Ag₈In(100) surface (space group I4/mmm, no. 139), 13.0 Å thick film by DFT-HSE06 => calculated VBM–CBM gap 0.0 eV
Pd₃PtCd₂ (space group P4/mmm, no. 123) by r²SCAN+SOC => calculated VBM–CBM gap 0.0 eV
GaSe₂, I at the Se position (2-fold site) in a sheet, 1 out of 48 by vdW-DF2 => IP 5.1 eV
Mn₃Fe₄Co₂Ni(110) surface (space group Pmmm, no. 47), 8.0 Å thick film by vdW-DF2 (remark: doubtful) => electronic DOS in a window of about ±0.2 eV centered on the Fermi energy 1.463 states/eV per atom, spin polarization near E_F -8.13 %, largest single-site spin moment (m_max) 2.344 μ_B
Br4ICl3 (space group Imm2) by DD-PBE0 => calculated VBM–CBM gap 2.5 eV
SrMg₂Sn₄ (space group P1̄, no. 2), neutral vacant Sr site, 28 atoms/cell by HISS => electronic DOS in a window of about ±0.4 eV centered on the Fermi energy 0.291 states/eV per atom
Hf₄TiZn₅ (space group P4/mmm, no. 123) by DFT-PBEsol => elastic tensor component C44 88.50 GPa, ν (Hill average) 0.316, longitudinal wave velocity of the polycrystalline aggregate 4.293 km/s, S-wave velocity of the polycrystalline material 2.228 km/s, Debye temperature derived from elastic moduli 289.9 K
Na₂Li₂CaBi₂(112̄0) surface (space group R3̄m, no. 166), 7.4 Å thick film by HSE12 => conduction band minimum below the vacuum level 3.1 eV
Ba4ZnIn2 (space group I4/mmm), Pb substituting for In, 1 in 8 by DFT-r2SCAN => energy of substitution -0.6 eV
Ag2CdSiSeTe3 (space group Cm), (010) surface, 8.8 Å film by r²SCAN+D3(BJ) => IP 5.5 eV
InCu3O2 (space group Cmce), (110) surface, 4.6 Å film by vdW-DF-cx => calculated VBM–CBM gap 1.0 eV
Nb3Te (space group Pm-3n), Mg substituting for Nb, 1 in 24 by optB88-vdW (remark: doubtful: it includes the strain energy of another functional's geometry) => energy of substitution 1.5 eV
PbPo (space group Fm-3m) by r²SCAN+rVV10 => calculated widest gap in the density of states around E_F 0.565 eV, calculated highest occupied to lowest unoccupied eigenvalue gap 0.565 eV
CsHg₂TlSe₄ (space group I222, no. 23) by DFT-r2SCAN => average volume per atom 35 Å³ per atom
NbRhPtPd (space group I4̄m2, no. 119) by DFT-PBEsol => electronic DOS in a window of about ±0.4 eV centered on the Fermi energy 0.690 states/eV per atom, G_VRH 115.6 GPa, VRH Young's modulus 302.5 GPa, elastic tensor component C11 354.0 GPa, elastic tensor component C12 217.3 GPa, elastic tensor component C13 209.6 GPa
Sr₂HfPt₄Ge₃ (space group C222, no. 21), Co at the Pt position (site 1 of 3), 1 out of 12 by r²SCAN+rVV10 (remark: doubtful: it includes the strain energy of another functional's geometry) => energy of substitution 0.8 eV
IrRh₃ (space group Pm3̄m, no. 221), Au at the Rh position, 1 out of 24 by DFT-HSE06 => electronic DOS in a window of about ±0.4 eV centered on the Fermi energy 0.868 states/eV per atom
Ag₂V₃S₆Te (space group P6̄2m, no. 189), Zn at the Ag position, 1 out of 6 by DFT-HSE06 => electronic DOS in a window of about ±0.4 eV centered on the Fermi energy 0.261 states/eV per atom
PtCuAl₆ (space group Pmmm, no. 47) by DFT-HSE06 => enthalpy of formation -0.3 eV/atom
LaRhAsO (space group P4/nmm, no. 129), neutral vacant As site, 32 atoms/cell by optB88-vdW => electronic DOS in a window of about ±0.4 eV centered on the Fermi energy 0.363 states/eV per atom
PdNi5Se8 (space group I-4m2), neutral Se vacancy (next to 4 Ni), 28-atom cell by DFT-HSE06 => electronic DOS in a window of about ±0.4 eV centered on the Fermi energy 0.344 states/eV per atom
HgTeSe₂ (space group C2/m, no. 12), sheet, 5-layer-thick film by HSEsol => conduction band minimum below the vacuum level 4.4 eV
ZnHg2Se3 (space group P1) by HSE06+D3(BJ) => calculated VBM–CBM gap 1.1 eV
VCuAl (space group I4mm, no. 107), neutral H at an interstitial site, 27 atoms/cell by DFT-PBEsol => electronic DOS in a window of about ±0.4 eV centered on the Fermi energy 0.535 states/eV per atom